DFT-r2SCAN run on amorphous InGaZnO4 of low density (5.24 g/cm³), In atom (bonded to 5 O; to 6 O without the defect; 2.07 Å from the defect) at an O vacancy (charge 0; the missing O was bonded to 2 In and 2 Zn; nearest metals In at 1.7 Å, Zn at 1.9 Å, In at 2.1 Å, Zn at 2.1 Å and Ga at 3.4 Å) (remark: such values missed their lab check, which had only other elements; a learned potential made the glass) finished: ¹¹⁵In quadrupole coupling C_Q (eQV_zz/h) = -201 MHz, EFG tensor asymmetry = 0.72
RPBE on PBEsol geometries run on Al (Fm-3m), Mg on Al's site at the 1/2⟨110⟩ 60° dislocation, b = 1/2⟨110⟩, ξ ∥ ⟨110⟩, (111) glide plane, defect repeated periodically every 8.5 Å along the line (remark: the same calculation in r2SCAN missed its lab check) finished: dislocation binding energy Eb (Eb > 0 means attraction) = 0.18 eV
PBE0-D3(BJ)/SMD//B3LYP-D4 run on aqueous-phase Si–O bond cleavage by H2O in a Si(CH3)(OH)2-OSiH3 cluster model of low-k organosilicate glass, 3 additional explicit water molecules, pure water, associative mechanism (remark: this method missed its lab check) finished: ΔG of the reactant complex vs. separated reactants (25 °C) = 6.0 kJ/mol, Gibbs free energy of the intermediate (adduct) relative to the separated reactants at 25 °C = 102.9 kJ/mol, relative Gibbs energy of the post-reaction complex (25 °C, separated reactants as zero) = 19.8 kJ/mol
r2SCAN+rVV10 run on amorphous SiO2 with 4.1×10¹⁴ OH/cm², reaction Mo(CO)6 → Mo(CO)5* + CO at a full inhibitor layer of butanoic acid (bound by nPrCOOH + OH* → C4H7O2* + H2O; 3.4 per nm²), supercell area of 1.45 nm² (remark: one patch of a glass that a learned potential made; the slab has a lower form) finished: Bader partial charge on the reacting O atom in the transition-state structure = -1.67 e, Bader partial charge on the reacting Mo atom in the transition-state structure = 1.41 e, Bader partial charge on the reacting C atom in the transition-state structure = 1.19 e
r2SCAN+rVV10//rev-vdW-DF2 run on reaction Ru(CH2CHCHCH2)(PhEt)(g) + 24 N2O(g) → Ru(s) + 12 CO2(g) + 8 H2(g) + 24 N2(g), PhEt: ethylbenzene (remark: this method missed its lab check, putting depositions too far uphill) finished: ΔE_elec of reaction = -56.25 eV, ΔrG at 200 °C, pi = 1 bar for every gas = -71.37 eV, ΔrG at 300 °C, pi = 1 bar for every gas = -74.01 eV, ΔrG at 400 °C, pi = 1 bar for every gas = -76.71 eV
harmonic transition-state theory on rev-vdW-DF2 run on reaction Ir(cod)(Cp)* → Ir(cod)* + (Cp)* on Ir(111), cod: 1,5-cyclooctadiene (remark: this method missed its lab check on barriers; the saddle is mainly another motion than the bond's breaking) finished: log10(k1/s⁻¹), forward step, T = 200 °C = 2.4, log10(k1/s⁻¹), forward step, T = 300 °C = 4.4, log10(k1/s⁻¹), forward step, T = 400 °C = 5.9, log10 of the reverse rate constant in s⁻¹ at 300 °C, per site at unit coverages = -20.2, log10 of the reaction probability per incident gas molecule at 300 °C = -2.8
ωB97X-D3(BJ) run on gaseous AuI2⁻, singlet, anion of: gold diiodide finished: harmonic normal-mode frequency no. 1 of 4 counted from the lowest = 54 1/cm, harmonic normal-mode frequency no. 2 of 4 counted from the lowest = 54 1/cm, harmonic normal-mode frequency no. 3 of 4 counted from the lowest = 158 1/cm, harmonic normal-mode frequency no. 4 of 4 counted from the lowest = 217 1/cm
r2SCAN on r2SCAN+rVV10 geometries run on a-HfO2 with OH coverage of 6.7 nm⁻², intact adsorbed ClF3, θ = 0.84 nm⁻² (remark: one small patch, and a learned potential made the glass; at best metastable, as a reacted form is lower) finished: change in vacuum level on adsorption (after minus before) = 0.83 eV
ωB97M-V//ωB97X-D3(BJ) run on the gas-phase dissociative electron attachment e⁻ + SiMeI → SiI⁻ + CH3 (remark: not checked against measurements) finished: thermochemical reaction threshold ΔE(0 K) = 1.69 eV
HSE06 ΔSCF on r2SCAN+rVV10 geometries run on Si(100)-(2×1) with one OH and one H coadsorbed on each dimer in a non-alternating arrangement along the row, C atom (in CH3; bonded to 3 H, and to Si of the surface) of reacted AlMe3 (split into C2H7AlO (with OH from the slab, on O) and CH3 (on Si)), θ = 0.85 nm⁻² (remark: not checked against measurements; other products may be lower) finished: C 1s XPS chemical shift vs. gas-phase Al(CH3)3 (its C bonded to 3 H and Al) = -1.09 eV
r2SCAN-D4//ωB97X-D3(BJ) run on gas-phase DI process e⁻ + BCl(NH3) → 2e⁻ + BCl⁺ + NH3 (remark: not checked against measurements) finished: thermochemical reaction threshold ΔE(0 K) = 9.90 eV
rev-vdW-DF2 run on atomic F adsorbed on Si-terminated tetragonal MoSi2(112) precovered with 12.1 F per nm², A = 1.24 nm² (remark: the surface itself rearranges; the layer rearranges into a higher form than its reference, and a lower one may exist; may include a further rebuilding of the surface) finished: shortest F-Si distance (adsorbate F, surface Si) = 1.60 Å
CCSD(T)//PBE0-D3(BJ) run on gas-phase reaction Mo2O2Cl8 → 2 MoOCl4 (remark: not checked against measurements) finished: Δ_dissH(298 K) = 42.6 kJ/mol
PBE0-D3(BJ)//ωB97X-D3(BJ) run on process e⁻ + Ti(CF3)Cl3 → TiCl3 + CF3⁻ (dissociative attachment, gas phase) (remark: not checked against measurements) finished: thermochemical reaction threshold ΔE(0 K) = 0.35 eV
r2SCAN+rVV10//rev-vdW-DF2 run on adsorbed CH2C(CH)NCH on Si-terminated CoSi2(111) (remark: the same calculation in rev-vdW-DF2 missed its lab check) finished: ΔE_form with CH4, NH3 and H2 gases as the energy reference = 5.57 eV
DFT-r2SCAN run on non-crystalline In–Ga–Zn oxide with [In]:[Ga]:[Zn] = 1:2:1, O atom (bonded to 2 In and 1 Ga; 2.96 Å from the defect) at an O vacancy holding one H (charge -1; as H on metal; the missing O was bonded to 1 In, 2 Ga and 1 Zn; nearest metals Ga at 1.8 Å, In at 2.0 Å, In at 2.2 Å, Zn at 2.5 Å and In at 3.2 Å) (remark: such values missed their lab check; a learned potential made the glass; the structure isn't a minimum in HSE06; metals trap two of the electrons, and in HSE06 such forms are almost never as stable as charge +1) finished: C_Q(¹⁷O) = 3.66 MHz, EFG tensor asymmetry = 0.65
ωB97M(2)//PBE0-D3(BJ) run on the gas-phase reaction SiF4 + H2S → SiF3(SH) + HF (remark: not checked against measurements; the barrier from the reactants' complex may be much higher) finished: one-step barrier height in enthalpy at 298 K with respect to the free reactants = 174.0 kJ/mol
ωB97M-V/SMD//B3LYP-D4 run on second intermediate in the aqueous cleavage of the Si-N bond of Si(NH2)(OH)2-NHSiH3 (a cluster model of silicon nitride) by acid hydrolysis with H3O⁺, 3 further explicit waters, etchant at 1 mol/L, associative path; at this point: adduct finished: Wiberg bond order (WBO) of the silicon–nitrogen bond to the leaving group = 0.71, intrinsic atomic orbital partial charge on the central silicon atom = 1.81 e, charge of the departing N atom in the intrinsic atomic orbital basis = -1.18 e
scalar-relativistic r2SCAN run on neutral Si atom interacting with a neutral Mo atom in vacuum, classical trajectories on the repulsive branch of the lowest potential curve found, Si impinging on stationary Mo, laboratory impact energy (remark: not checked against measurements) finished: nuclear stopping cross-section Sn(E) at E = 129 eV = 170 eV Å², nuclear stopping cross-section Sn(E) at E = 388 eV = 307 eV Å², nuclear stopping cross-section Sn(E) at E = 1293 eV = 497 eV Å², nuclear stopping cross-section Sn(E) at E = 3878 eV = 714 eV Å²
rev-vdW-DF2 run on AlH3Cl adsorbed on Al/Ir-terminated IrAl(110) (remark: a bond is so stretched that an adsorbate may be little more than its pieces) finished: net Bader charge of the adsorbate = 0.19 e, adsorption-induced work function change at a coverage of one adsorbate per 1.02 nm² = 0.11 eV, highest harmonic wavenumber of the adsorbate = 1956 1/cm
DFT-PBEsol run on intergranular diffusion of Te along the Σ5 (210)[001] symmetrical tilt boundary in fcc Ag (remark: the same calculation in r2SCAN missed its lab check; may depend on the cell's width) finished: vacancy-mediated migration barrier of substitutional Te on Ag sites along [001], as an Te–vacancy pair = 0.57 eV
DFT-HSE06 run on a Si dangling bond (backed by three Si) near the interface of Al2O3 on Si(001), 0.9 Å into the Si from interface 1, the upper (001) face of Si against Al2O3, total charge +1, reaction: Si-H + H on an anion → bare Si + H2 (remark: one path at one site in one model; a doubtful saddle; no saddle lies above both ends; this method missed its lab check) finished: saddle-point energy measured from the separated neutral dangling bond, H2 in vacuum and a hole at the valence band maximum of silicon = 0.29 eV
DFT-r2SCAN run on amorphous In-Ga-Zn oxide (In:Ga:Zn = 2:3:1), O atom (bonded to 3 Ga; 3.64 Å from the defect) at an O vacancy holding one H (charge -1; as H on metal; the missing O was bonded to 1 In, 2 Ga and 1 Zn; nearest metals Zn at 1.5 Å, Ga at 1.8 Å, Ga at 2.1 Å, Zn at 2.6 Å and In at 3.6 Å) (remark: such values missed their lab check; a learned potential made the glass; metals trap two of the electrons, and in HSE06 such forms are almost never as stable as charge +1) finished: C_Q(¹⁷O) = 5.04 MHz, EFG tensor asymmetry = 0.88
transition-state theory on r2SCAN+rVV10 with RPBE's prefactor run on Fe monomer on Ni(111) (remark: this method missed its lab check on barriers; only a scale, as the barrier is under 3 kT) finished: rate constant k_hop(250 °C) per path, easiest direction = 2.5e+11 s⁻¹, rate constant k_hop(400 °C) per path, easiest direction = 4.2e+11 s⁻¹